DFT results

## trigonal BaGeTeO6 [P312, no. 149], native Te interstitial, in the growth limit that most favours this defect
r²SCAN with HSE06 band edges results
formation energy with Fermi level at valence band top (charge +4): -4.99 eV
formation energy with Fermi level at valence band top (charge +3): -3.35 eV
formation energy with Fermi level at valence band top (charge +2): -1.33 eV
formation energy with Fermi level at valence band top (charge +1): 1.11 eV
formation energy with Fermi level at valence band top (charge 0): 4.38 eV

## TiNiSi-type CoMnSi
r2SCAN results
magnetic moment: 1.32 μB per atom

## hexagonal NbPr3O4Cl6 [P63/m, no. 176], (10-10)-oriented surface, Cl-terminated, with Cl beneath, from the bulk band edges
r2SCAN results
remark: 4f levels left out
ionization energy: 8.70 eV

## triclinic Ta3S5 [P1, no. 1], (100)-oriented surface, Ta-terminated, with S, S, TaS, S and TaS beneath
r2SCAN results
work function: 4.58 eV

## BaAl4S7 [Pmn21], S vacancy, site 2a at 0 0.86 0.52
HSE06 results
remark: further charges may be stable
transition level above valence band (+2/0): 1.68 eV
transition level below conduction band (+2/0): 2.47 eV

## CuAl5S8 [F-43m], (100) surface, ending in half a plane of Cu over 2 S, from the bulk band edges
HSE06 results
electron affinity: 3.57 eV

## tetragonal In2GeSe [I-42d, no. 122], N substituting for Ge, in the growth limit that most favours this defect
r²SCAN+rVV10 with HSE06 band edges results
remark: further charges may be stable
formation energy with Fermi level in mid gap: 1.32 eV

## α-Zr, (10-11)-oriented surface, Zr-terminated, with Zr beneath
r2SCAN results
tensile surface stress averaged over directions: 1.5 N/m

## ZB InP, Zn–H defect pair (Zn_In–H_i)
HSE06 results
binding energy (positive if they attract) (Zn_In(-1) + H_i(+1) → Zn_In–H_i(0)): 0.87 eV

## rhombohedral CuLuO2 [R-3m, no. 166], (01-12)-oriented surface, O-terminated, with LuCu beneath
r2SCAN results
filled surface states above valence top: 0.18 eV
tensile surface stress averaged over directions: 0.4 N/m

## rhombohedral HfS2 [R-3m, no. 166], interstitial H atom
r²SCAN+rVV10 with HSE06 band edges results
remark: further charges may be stable
transition level above valence band (+1/-1): 1.70 eV
transition level below conduction band (+1/-1): 0.07 eV

## cubic Lu2O3 [Ia-3, no. 206], (111)-oriented surface, terminated by 3 O, with 3 O and 3 O beneath, from the bulk band edges
r2SCAN results
electron affinity: 1.98 eV
measured: Lu2O3 (Ia-3): electron affinity = 2 eV

## SbAsSe3 [Pnma], Se on As's site
HSE06 results
remark: further charges may be stable
transition level above valence band (+1/-1): 0.53 eV
transition level below conduction band (+1/-1): 0.40 eV

## monoclinic Al4GeO8 [C2/m, no. 12], Ge vacancy
r²SCAN with HSE06 band edges results
remark: further charges may be stable
transition level above valence band (+2/+1): 0.46 eV
transition level below conduction band (+2/+1): 5.49 eV
transition level above valence band (+1/-1): 1.89 eV
transition level below conduction band (+1/-1): 4.06 eV
transition level above valence band (-1/-2): 2.28 eV
transition level below conduction band (-1/-2): 3.67 eV

## tetragonal ZnCa3O4 [P4/mmm, no. 123], (111)-oriented surface, CaO-terminated, with ZnO beneath, from the bulk band edges
HSE06 results
electron affinity: 0.85 eV

## monoclinic Rh2Zr6N [C2/m, no. 12], (100)-oriented surface, Rh-terminated, with 2 Zr beneath
r2SCAN results
work function: 4.08 eV

## NbS2Cl2 [C2/m], (010) surface, ending in 2 Cl over Nb, from the bulk band edges
HSE06 results
electron affinity: 4.50 eV

## orthorhombic MgCaB14 [Imma, no. 74], Ca vacancy
r²SCAN with HSE06 band edges results
emission width at 300 K (electron capture at charge 0): 0.41 eV

## paracostibite CoSbS, Sb vacancy, in the growth limit that most favours this defect
r²SCAN with HSE06 band edges results
remark: further charges may be stable
formation energy with Fermi level in mid gap: 1.87 eV

## monoclinic Al2GaAs3 [Cc, no. 9], O substituting for As, 4a (0.37, 0.25, 0.63)
HSE06 results
remark: further charges may be stable
transition level above valence band (+1/-1): 1.25 eV
transition level below conduction band (+1/-1): 0.82 eV

## 2H-WS2 [P63/mmc], Tm on W's site, in the growth that favours it most
r²SCAN+rVV10 with HSE06 band edges results
remark: further charges may be stable
formation energy with Fermi level at valence band top (charge +1): 4.22 eV
formation energy with Fermi level at valence band top (charge 0): 3.88 eV
formation energy with Fermi level at valence band top (charge -1): 4.10 eV

## cubic ordered Mg0.125Zn0.875Se [F-43m, no. 216], Li substituting for Mg
HSE06 results
transition level above valence band (+1/0): 0.10 eV
transition level below conduction band (+1/0): 2.39 eV
transition level above valence band (0/-1): 0.13 eV
transition level below conduction band (0/-1): 2.36 eV

## tetragonal SiO2 [I-42d, no. 122], P substituting for Si
r²SCAN with HSE06 band edges results
remark: further charges may be stable
zero phonon line (hole capture at charge -1): 6.22 eV
relaxation energy (hole capture at charge -1): 1.94 eV
mean phonon energy (hole capture at charge -1): 80 meV
lower bound on the Huang Rhys factor (hole capture at charge -1): 24.1
classical barrier to nonradiative capture (hole capture at charge -1): 2.36 eV
emission peak if radiative (hole capture at charge -1): 4.28 eV

## hexagonal ErPrH2Cl4 [P-6m2, no. 187], Cl vacancy, Wyckoff position 2h (1/3, 2/3, 0.37), in equilibrium with the host's decomposition products
r²SCAN+rVV10 with HSE06 band edges results
remark: further charges may be stable
formation energy with Fermi level in mid gap: 0.50 eV

## rhombohedral Rh3Er2Si [R-3m, no. 166], (0001)-oriented surface, terminated by a half-occupied layer of Si, with Er beneath
r2SCAN results
surface energy: 1.99 J/m²

## Sc2S3 [C2/m], Cl on S's site, site 4i at 0.26 0 0.76, in the growth that favours it most
r²SCAN with HSE06 band edges results
formation energy with Fermi level in mid gap: -0.47 eV

## triclinic WO3 [P-1], interstitial Li
HSE06 results
transition level above valence band (+1/0): 2.97 eV
transition level below conduction band (+1/0): 0.00 eV

## Pb5ZrTi4O15 [Cmm2], Nb on Ti's site, site 4e at 0 0.1 0.45
HSE06 results
remark: further charges may be stable
transition level above valence band (+1/0): 3.10 eV
transition level below conduction band (+1/0): 0.11 eV

## hexagonal Nb3NiSe6 [P6322, no. 182], (10-11)-oriented surface, Se-terminated, with Nb, Se, Se, Nb, Se and Ni beneath and, on the other side, Se-terminated, with Nb, Se, Se, Nb, Se, Se, Nb, Se and Ni beneath
r2SCAN results
mean surface energy: 1.07 J/m²
mean tensile surface stress averaged over directions: 0.3 N/m

## triclinic SnZnCu2Se3S [P1, no. 1], N substituting for S, in the growth limit that most favours this defect
r²SCAN with HSE06 band edges results
formation energy with Fermi level in mid gap: 2.56 eV

## monoclinic MgSrP3O2N5 [P21/c, no. 14], Li substituting for Mg, in the growth limit that most favours this defect
r²SCAN with HSE06 band edges results
remark: further charges may be stable
formation energy with Fermi level at valence band top (charge 0): 1.87 eV
formation energy with Fermi level at valence band top (charge -1): 2.85 eV

## monoclinic SnSi2O6 [C2/c, no. 15], (110)-oriented surface, O-terminated, with SnO beneath
r2SCAN results
filled surface states above valence top: 0.21 eV
empty surface states below conduction bottom: 0.90 eV
tensile surface stress averaged over directions: 2.8 N/m